DFT results

Crystal  Theory  Remark  Result
monoclinic Cu2SiS3 (010)/cubic SrZrO3 (110) heterointerface  r2SCAN+rVV10 with HSE06 band edges  -  valence band offset (Cu2SiS3 relative to SrZrO3) 2.52 eV; conduction band offset (Cu2SiS3 relative to SrZrO3) 0.180 eV
trigonal SnSe2 (0001)/orthorhombic SrGd2O4 (001) heterointerface  r2SCAN+rVV10 with HSE06 band edges  4f levels left out  valence band offset (SnSe2 relative to SrGd2O4) 0.0940 eV; conduction band offset (SnSe2 relative to SrGd2O4) -3.73 eV
tetragonal ZrO2 (100)/rhombohedral InSe (0001) heterointerface, fit 2  r2SCAN+rVV10 with HSE06 band edges  -  valence band offset (ZrO2 relative to InSe) -1.12 eV; conduction band offset (ZrO2 relative to InSe) 3.44 eV
trigonal Pr2O2Se (0001)/cubic Si (111) heterointerface, fit 4  r2SCAN+rVV10 with HSE06 band edges  4f levels left out  valence band offset (Pr2O2Se relative to Si) -1.13 eV; conduction band offset (Pr2O2Se relative to Si) 0.752 eV
tetragonal ZnF2 (100)/tetragonal MgF2 (110) heterointerface, fit 4  r2SCAN+rVV10 with HSE06 band edges  -  valence band offset (ZnF2 relative to MgF2) 0.628 eV; conduction band offset (ZnF2 relative to MgF2) -2.85 eV
hexagonal CdBr2 (0001) [4H polytype]/rhombohedral KHoS2 (0001) heterointerface  r2SCAN+rVV10 with HSE06 band edges  4f levels left out  valence band offset (CdBr2 relative to KHoS2) -3.63 eV; conduction band offset (CdBr2 relative to KHoS2) -2.92 eV
cubic Li2S (110)/monoclinic BaTi2O5 (10-1) heterointerface  r2SCAN+rVV10 with HSE06 band edges  -  valence band offset (Li2S relative to BaTi2O5) 1.39 eV; conduction band offset (Li2S relative to BaTi2O5) 2.14 eV
Fm-3m BaF2(111) on Fm-3m NaCl(100)  r2SCAN+rVV10 with HSE06 band edges  -  valence band offset (BaF2 relative to NaCl) -1.69 eV; conduction band offset (BaF2 relative to NaCl) 0.457 eV
orthorhombic PbZrO3 (001)/orthorhombic SrZrO3 (010) heterointerface  r2SCAN+rVV10 with HSE06 band edges  -  valence band offset (PbZrO3 relative to SrZrO3) 1.01 eV; conduction band offset (PbZrO3 relative to SrZrO3) -0.762 eV
Pna21 BeSiN2(100) on Pnma LaGaO3(110)  r2SCAN+rVV10 with HSE06 band edges  -  valence band offset (BeSiN2 relative to LaGaO3) 1.52 eV; conduction band offset (BeSiN2 relative to LaGaO3) 2.52 eV
P-3m1 SnS2(0001) on P63/mmc MoTe2(0001)  r2SCAN+rVV10 with HSE06 band edges  -  valence band offset (SnS2 relative to MoTe2) -1.78 eV; conduction band offset (SnS2 relative to MoTe2) -0.704 eV
rhombohedral Al2O3 (0001)/InSe (0001) [P63/mmc] heterointerface  r2SCAN+rVV10 with HSE06 band edges  -  valence band offset (Al2O3 relative to InSe) -1.06 eV; conduction band offset (Al2O3 relative to InSe) 6.02 eV
cubic SrO (100)/tetragonal InGaAs2 (001) [zincblende (100)] heterointerface  r2SCAN+rVV10 with HSE06 band edges  -  valence band offset (SrO relative to InGaAs2) -2.85 eV; conduction band offset (SrO relative to InGaAs2) 1.37 eV
monoclinic Nb2O5 (100)/monoclinic SnNb2O6 (100) heterointerface  r2SCAN+rVV10 with HSE06 band edges  -  valence band offset (Nb2O5 relative to SnNb2O6) -2.79 eV; conduction band offset (Nb2O5 relative to SnNb2O6) -1.16 eV
tetragonal NdOCl (001)/tetragonal PrOCl (001) heterointerface  r2SCAN+rVV10 with HSE06 band edges  4f levels left out  valence band offset (NdOCl relative to PrOCl) -0.0445 eV; conduction band offset (NdOCl relative to PrOCl) 0.00249 eV
cubic BaS (100)/tetragonal RbN3 (001) heterointerface  r2SCAN+rVV10 with HSE06 band edges  -  valence band offset (BaS relative to RbN3) 2.31 eV; conduction band offset (BaS relative to RbN3) -0.188 eV